First-principles data

Cu2RhBr6 (C2/m); r2SCAN+U+rVV10; mean net atomic charge of Cu from Bader analysis: 0.69 e; mean net atomic charge of Rh from Bader analysis: 0.70 e; mean net atomic charge of Br from Bader analysis: -0.35 e
NH4PO2N2H4 (P21/c); r2SCAN+rVV10; mean net atomic charge of P from Bader analysis: 3.77 e; mean net atomic charge of O from Bader analysis: -1.55 e; mean net atomic charge of N from Bader analysis: -1.50 e; mean net atomic charge of H from Bader analysis: 0.48 e
MoRuZn (I4mm); r2SCAN meta-GGA; mean net atomic charge of Mo from Bader analysis: 0.51 e; mean net atomic charge of Ru from Bader analysis: -0.57 e; mean net atomic charge of Zn from Bader analysis: 0.06 e
CuCoPtS4 (Imma); r2SCAN meta-GGA; mean net atomic charge of Cu from Bader analysis: 0.58 e; mean net atomic charge of Co from Bader analysis: 0.83 e; mean net atomic charge of Pt from Bader analysis: 0.54 e; mean net atomic charge of S from Bader analysis: -0.49 e